Simulation summary

Mg-for-Ru substitution in amorphous Ru72B28, mean over sites by r2SCAN (remark: this method missed its lab check; a learned potential made the glass; some hops differ from the host atom's; only 1 site gave a value; sites were chosen for an easy hop of the host's atom) => difference in vacancy-mediated diffusion activation energy from Ru self-diffusion, taken as barrier difference less vacancy binding energy -1.57 eV
a-GaZnO (Ga:Zn = 1:5), O atom (bonded to 4 Zn; 3.23 Å from the defect) at an O vacancy (charge 0; the missing O was bonded to 1 Ga and 3 Zn; nearest metals Ga at 1.5 Å, Zn at 1.6 Å, Zn at 2.7 Å, Zn at 2.8 Å and Zn at 3.1 Å) by r2SCAN (remark: such values missed their lab check; a learned potential made the glass) => ¹⁷O quadrupolar coupling constant C_Q -1.76 MHz, EFG asymmetry parameter η 0.33
a-In–Ga–Zn–O with cation ratio In:Ga:Zn = 4:2:3, H atom (neighbours In at 1.89 Å (which has 4 O), In at 1.91 Å (4 O); nearest O at 2.78 and 2.85 Å) at an O vacancy holding one H (charge 0; as H on metal; the missing O was bonded to 3 In; nearest metals In at 2.1 Å, In at 2.2 Å, In at 2.3 Å, Ga at 3.0 Å and Zn at 3.4 Å) by HSE06 on r²SCAN geometries (remark: not checked against measurements; a learned potential made the glass; it may ionize in a larger cell; this form is never the stable one in HSE06) => Fermi contact term of the ¹H hyperfine interaction 20.6 MHz, weakest principal hyperfine coupling to the hydrogen-1 nucleus 17.5 MHz, principal hyperfine parameter Aii of ¹H (second largest in magnitude) 18.2 MHz, principal ¹H hyperfine coupling constant of greatest magnitude 26.0 MHz
CH3C(C)NCCH2* → CH3CC* + CH2CN* on the Al/Cu-terminated η2-CuAl(001) surface, indexed with b < c < a by harmonic transition-state theory on r²SCAN+rVV10//rev-vdW-DF2 (remark: the same calculation in rev-vdW-DF2 missed its lab check on barriers) => log10 of the forward rate constant in s⁻¹ at 200 °C -0.6, log10 of the forward rate constant in s⁻¹ at 300 °C 2.1, log10 of the forward rate constant in s⁻¹ at 400 °C 3.9, log10 of the reverse rate constant in s⁻¹ at 300 °C, per site at unit coverages 0.3
gas-phase dissociative electron attachment e⁻ + IrCp(vtms)(CO) → IrCp(vtms)⁻ (rearranged) + CO, vtms: vinyltrimethylsilane by r²SCAN-D4//ωB97X-D3(BJ) (remark: not checked against measurements) => thermodynamic threshold energy at 0 K 1.60 eV
individual Bi adatom on monolayer graphene by rev-vdW-DF2 (remark: the same calculation in r2SCAN+rVV10 missed its lab check on metal adatoms) => adatom binding energy relative to the free atom (negative = bound) -0.186 eV
CoSi [P213], randomly placed interstitial C atoms, 6.2 per 100 lattice sites, begun with parallel moments by PBEsol (remark: the interstitials may not be on their most stable site; a cell changed shape, which a film might not allow; not fully relaxed) => approximate Co share of the projected DOS at the Fermi level 90 %, approximate Si share of the projected DOS at the Fermi level 7 %, approximate C share of the projected DOS at the Fermi level 3 %
reaction HfHCp(NH)Cl* → HfHCp(NH)* + Cl* on Hf/N-terminated HfN(100) by rev-vdW-DF2 (remark: this method puts whole depositions too far uphill) => reaction energy E_rxn, non-interacting separate adsorbates -0.01 eV
GaAs (F-43m) with Pb on 1.56% of the Ga sites (3.4×10²⁰ cm⁻³), periodic array of neutral dopants, at the undoped r2SCAN lattice, site symmetry -43m by r2SCAN (remark: not checked against measurements) => average distance from Pb to its nearest neighbors 2.710 Å, Pb displacement from the substitutional site 0.00 Å, average nearest-neighbor distance of the replaced atom in the undoped crystal 2.454 Å
a-InZnO (In:Zn = 2:1), O atom (bonded to 3 In and 1 Zn; 3.62 Å from the defect) at interstitial H (charge -1; as a hydroxyl; nearest metals In at 2.2 Å, In at 2.5 Å, Zn at 2.5 Å, In at 2.9 Å and Zn at 3.2 Å) by r2SCAN (remark: such values missed their lab check; a learned potential made the glass; it may ionize in a larger cell; metals trap two of the electrons, and in HSE06 such forms are almost never as stable as charge +1) => ¹⁷O quadrupolar coupling constant C_Q 2.36 MHz, EFG asymmetry parameter η 0.79
substitutional As on the Si site at the Si-terminated NiSi2(111)/Ta-terminated WC-type TaN(0001) coincidence interface, one solute atom per 0.88 nm², matched at 7:12 surface cells, rotated by 10.9°, TaN strained by -1% and -1% by r2SCAN (remark: this method missed its lab check; an idealized interface, with no sites tried inside the TaN; the host has moments that may be an artifact; the conductor would break within itself first) => Rice-Wang ΔW_sep per solute, solute retained on the cleaved NiSi2 surface (< 0 embrittling) -0.77 eV, segregation-induced change in W_sep per unit area (solute staying on the NiSi2 fracture surface) -0.14 J m-2
non-defective Si-O bond near the SiO2-on-4H-SiC interface (polar faces, model 3), 0.2 Å into the amorphous SiO2 from interface 1, the Si face, (0001), of 4H-SiC against SiO2, total charge 0, reaction: Si-O + H2O → Si-OH + H-O by r²SCAN+rVV10 (remark: one path at one site in one model; not checked against measurements) => EIS relative to neutral site + H2O(g) -0.52 eV, ΔEFS vs. neutral site + H2O(g) -0.68 eV